Computed values

r2SCAN meta-GGA run on barium scandium iridium oxide Ba2ScIrO6 in Fm-3m finished: total magnetic moment per atom = 0.20 Bohr magnetons per atom
HSE06, on the structure from r2SCAN, of the electrons alone, at long wavelengths run on strontium manganese oxide Sr2Mn2O5 in Pbam finished: refractive index anisotropy (Δn) = 0.023, refr. index = 2.211
r2SCAN, from the Fermi surface run on SrCu4As2 in R-3m finished: mean intraband plasma frequency at the r2SCAN level = 2.78 eV
r2SCAN meta-GGA run on B3 calcium sulfide finished: ΔHf = -2.14 eV per atom [measured: CaS (cubic, Fm-3m): formation enthalpy = -482 kJ/mol]
r2SCAN meta-GGA run on LaWBO6 (101) surface in P21 finished: surface formation energy = 0.83 J/m2
derived from AMSET without the carriers' screening of phonons (r2SCAN's bands fitted to HSE06's, with spin-orbit coupling), and from the phonons' Boltzmann equation (r2SCAN+rVV10) run on Cd5Te4S in R3m finished: figure of merit zT at 600 K and optimal hole doping, with κl scaled from its 300 K value = 0.152
r2SCAN meta-GGA run on intermetallic Fe5Pd in Cmmm finished: ΔHf = -0.02 eV per atom
r2SCAN+U run on orthorhombic perovskite CaVO3 finished: total magnetic moment per atom = 0.00 Bohr magnetons per atom
AMSET (on r2SCAN+U's bands) run on ilmenite-type CuVO3 in R-3, wavelength: 1000, thickness: 2500, diameter: 30, bias: 5, gap: HSE06, bands: semilocal finished: photodiode electron mobility μn = 8.8 cm² V⁻¹ s⁻¹, hole drift mobility in the photodiode = 3.2 cm² V⁻¹ s⁻¹
r2SCAN meta-GGA run on rubidium dysprosium niobium oxide Rb3DyNb2O8 in P-3m1 finished: mass density = 4.65 g cm⁻³, energy relative to competing phases = 1 meV atom⁻¹
strained cells' levels (r2SCAN, without spin-orbit coupling) run on double perovskite barium zinc tungstate finished: conduction-band deformation potential = 0.7 eV
vdW-DF-cx run on intermetallic Rh7Ir2 in P-3m1 finished: total magnetic moment per atom = 0.00 Bohr magnetons per atom